Simulation summary

compound  space group  functional  direct absorption edge (α = 1 μm⁻¹) [eV]  calculated absorption onset relative to the band gap [eV]  direct absorption edge (α = 10 μm⁻¹) [eV]  α at 589 nm (direct transitions only) [per μm]  maximum theoretical PV efficiency for a 0.5-micrometer-thick absorber (direct absorption only) [%]
K3Hg2ZnF9  P-3m1  r²SCAN shifted to the HSE06 gap  5.12  1.99  5.71  0.00  0.2
Rb4VF6  R-3c  r²SCAN+U shifted to the HSE06 gap  4.09  1.34  8.25  0.00  0.2
MgPoO3  Pnma  r²SCAN shifted to the HSE06 gap  4.30  0.08  4.56  0.00  0.0
C3H15Cl3MnNO3P  P21  r²SCAN+rVV10 shifted to the HSE06 gap  6.27  0.92  7.43  0.00  0.0
Na2Tl2CoF6  C2/m  r²SCAN+U shifted to the HSE06 gap  3.85  0.86  4.44  0.00  0.8
Gd2OS2  P21/c  r²SCAN shifted to the HSE06 gap  3.56  0.10  3.96  0.00  1.0
Sc3AlO6  R-3  r²SCAN shifted to the HSE06 gap  6.42  0.14  6.58  0.00  0.0
C8H5MnO3  P2_1/c  r²SCAN+rVV10 shifted to the HSE06 gap  5.20  0.01  5.27  0.00  0.0
K2MnSe2  Ibam  r²SCAN+rVV10 shifted to the HSE06 gap  3.46  0.18  3.78  0.00  1.4
K2HgBrCl3  R-3m  r²SCAN+rVV10 shifted to the HSE06 gap  3.92  0.04  4.68  0.00  0.1
RbMgBe3F9  P-6c2  r²SCAN shifted to the HSE06 gap  10.19  0.62  10.82  0.00  0.0
C18H14N2O2  P-1  r²SCAN+rVV10 shifted to the HSE06 gap  3.62  0.12  3.73  0.00  0.7